First-principles data

Within r2SCAN+rVV10, the removal of one surface atom as SiCl2(g) on Si(100)-(2×1):H,OH (one OH and one H per dimer, every OH on the same side of the row) after substituting Cl for 2.5 OH per nm² (surface unit cell of 1.18 nm²) (remark: not checked against measurements; an upper bound) is found to have a ΔE_rem (minimum over sites found, any ligands supplied by the surface) of 5.69 eV. The removal of one surface atom as AlF3(g) on F adsorbed on clean Al(110), coverage 17.8 nm⁻² (surface unit cell of 0.90 nm²) was studied in RPBE//r2SCAN+rVV10 (remark: not checked against measurements; a rebuilt layer, which a real surface needn't reach; an upper bound), where its ΔE_rem (minimum over sites found, any ligands supplied by the surface) equals 2.19 eV. The removal of one surface atom as Cu(g) on initially bare Cu(111), after adsorbing 27.3 H per nm² (0.66 nm² cell) was studied in r2SCAN+rVV10 (remark: not checked against measurements; a rebuilt layer, which a real surface needn't reach; an upper bound), where its ΔE_rem (minimum over sites found, any ligands supplied by the surface) equals 4.72 eV. The removal of one surface atom as H2O(g) on rearranged bare monoclinic HfO2(001) after adsorption of 5.7 HF/nm² (surface unit cell of 1.05 nm²) was studied in RPBE//r2SCAN+rVV10 (remark: not checked against measurements; a rebuilt layer, which a real surface needn't reach; an upper bound), where its ΔE_rem (minimum over sites found, any ligands supplied by the surface) equals 0.84 eV.